Computed values

clean α-Al2O3(0001), surface O atom (bonded to 3 Al, and to Si of the adsorbate; 0.1 Å below the adsorbate-free surface's top heavy atom; one of 2 alike) beside reacted trisilylamine (split into H8NSi3 (on Al and O) and H (on Al)), adsorption density 0.73 nm⁻² / HSE06 ΔSCF on r2SCAN+rVV10 geometries (remark: its lab check passed, but had no case like this; other products may be lower) / core-level O 1s binding energy (from the vacuum level of the adsorbate-free surface, calibrated to one measured line) 536.30 eV / core-level O 1s binding-energy shift (relative to the substrate's own line) 1.06 eV
o-Hf0.5Zr0.5O2 layer with TiN(111) contacts on both sides and a surplus of 5.6 O atoms per nm², mean line of the regular O atoms 3 to 5.5 Å from the metal in the orthorhombic Hf0.5Zr0.5O2 in a stack / LAK ΔSCF on r2SCAN geometries (remark: one small model of the interface; the oxide has a head-to-head domain wall; the oxide's binding energies are probably too high) / core-level O 1s binding energy (from the Fermi level, calibrated to one measured line) 531.75 eV
dehydrated a-SiO2 surface carrying free OH groups (1.4 per nm²) alongside strained, exposed Si atoms, O atom (bonded to H and C; accepting an H bond from O, donating an H bond to O) of intact adsorbed acetylacetone (enol), adsorption density 0.69 nm⁻² / PBEsol ΔSCF on r2SCAN+rVV10 geometries (remark: its lab check passed, but had no case like this; one small patch, and a learned potential made the glass; the surface is metastable, as it has a lower form; at best metastable, as a reacted form is lower) / core-level O 1s binding energy (from the vacuum level of the adsorbate-free surface, calibrated to one measured line) 539.55 eV / core-level O 1s binding-energy shift (relative to the substrate's own line) 1.38 eV
m-phase HfO2(010) film between TiN(001) contacts, O atom (bonded to 2 Hf at 1.97 to 2.10 Å and 1 Ti at 2.08 Å; 3.0 Å from the defect's centre; 2.0 Å into the monoclinic HfO2(010) from the electrode's outer plane) at interstitial F (2.0 Å into the monoclinic HfO2(010) from the electrode's outer plane) in a stack / PBEsol ΔSCF on r2SCAN geometries (remark: atoms' shifts narrowly missed their lab check; one small model of the interface; the stack has a lower, rebuilt form; includes a wider rearrangement of the stack; atoms move off their sites; the oxide's binding energies are probably too high) / core-level O 1s binding energy (from the Fermi level, calibrated to one measured line) 530.80 eV
hydroxylated monoclinic HfO2(-111) surface (2.3 terminal OH/nm², 2.3 bridging OH/nm²), surface O atom (bonded to 2 H and Hf; donating an H bond to O; 0.4 Å above the adsorbate-free surface's top heavy atom) beside reacted tBuCOOH (split into C5H9O2 (on Hf) and H (on O)), adsorption density 0.76 nm⁻² / r2SCAN ΔSCF on r2SCAN+rVV10 geometries (remark: its lab check passed, but had no case like this; other products may be lower) / core-level O 1s binding energy (from the vacuum level of the adsorbate-free surface, calibrated to one measured line) 538.48 eV / core-level O 1s binding-energy shift (relative to the substrate's own line) 3.28 eV / initial-state part of the O 1s shift (relative to the substrate's own line) 1.35 eV / final-state (screening) part of the O 1s shift (relative to the substrate's own line) 1.93 eV
bare NiSi(010), in the setting Pnma, whose b is the shortest axis, O atom (in C3NiO3; bonded to C; one of 3 alike) of reacted Ni(CO)4 (split into C3NiO3 (on Ni and Si) and CO (on Ni)), coverage 0.89 per nm² / RPBE ΔSCF on r2SCAN+rVV10 geometries (remark: its lab check passed, but had no case like this; the thin slab distorts; the surface is metastable, as it has a lower form; other products may be lower) / core-level O 1s binding energy (from the Fermi level, calibrated to one measured line) 532.77 eV
amorphous InGaZnO4 with 6.9 OH groups/nm², surface O atom (bonded to H and Ga, and to Si of the adsorbate; donating an H bond to O; 0.2 Å above the adsorbate-free surface's top heavy atom) beside intact adsorbed trisilylamine, adsorption density 0.86 nm⁻² / r2SCAN ΔSCF on r2SCAN+rVV10 geometries (remark: its lab check passed, but had no case like this; one small patch, and a learned potential made the glass; the surface is metastable, as it has a lower form; at best metastable, as a reacted form is lower) / core-level O 1s binding energy (from the vacuum level of the adsorbate-free surface, calibrated to one measured line) 536.91 eV / core-level O 1s binding-energy shift (relative to the substrate's own line) 2.36 eV / initial-state part of the O 1s shift (relative to the substrate's own line) 1.06 eV / final-state (screening) part of the O 1s shift (relative to the substrate's own line) 1.30 eV
bare Co(0001), O atom (bonded to C; one of 3 alike) of intact adsorbed Mo(CO)6, coverage 1.19 per nm² / PBEsol ΔSCF on r2SCAN+rVV10 geometries (remark: its lab check passed, but had no case like this; at best metastable, as a reacted form is lower; a charge-transfer final state, so the main line may lie higher) / core-level O 1s binding energy (from the Fermi level, calibrated to one measured line) 532.42 eV
Ir(111) with a quarter monolayer of O adsorbed at fcc hollows in a (2×2) pattern, surface O atom (bonded to H, and to Si of the adsorbate; 1.7 Å above the adsorbate-free surface's top heavy atom) beside reacted SiH3(NiPr2) (split into C6H14NSi (on Ir and O), 2 × H (on Ir) and OH (with O from the slab, with no bond to the surface)), adsorption density 0.98 nm⁻² / RPBE ΔSCF on r2SCAN+rVV10 geometries (remark: its lab check passed, but had no case like this; other products may be lower) / core-level O 1s binding energy (from the Fermi level, calibrated to one measured line) 531.13 eV
bare, unpassivated (001) surface of the anatase polymorph of TiO2, surface O atom (bonded to 3 Ti; 0.9 Å below the surface's top heavy atom; one of 9 alike) / HSE06 ΔSCF on r2SCAN+rVV10 geometries (remark: the real surface's full reconstruction is left out) / core-level O 1s binding energy (from the vacuum level, calibrated to one measured line) 535.09 eV / core-level O 1s binding-energy shift (relative to the substrate's own line) -0.04 eV
amorphous SiO2 capacitor with W(110) electrodes and 1.8 excess O atoms per nm², O atom (bonded to 2 Si at 1.60 to 1.61 Å with an angle of 146°; 5.0 Å into the amorphous SiO2 from the electrode's outer plane) in a stack / LAK ΔSCF on r2SCAN geometries (remark: atoms' shifts narrowly missed their lab check; one small model of the interface; the stack has a lower, rebuilt form; the oxide's binding energies are probably too high) / core-level O 1s binding energy (from the Fermi level, calibrated to one measured line) 532.96 eV
adsorbate-free Al (111) facet, O atom (bonded to H and C, and to Al of the surface) of intact adsorbed MeOH, adsorption density 0.91 nm⁻² / RPBE ΔSCF on r2SCAN+rVV10 geometries (remark: its lab check passed, but had no case like this) / core-level O 1s binding energy (from the Fermi level, calibrated to one measured line) 534.04 eV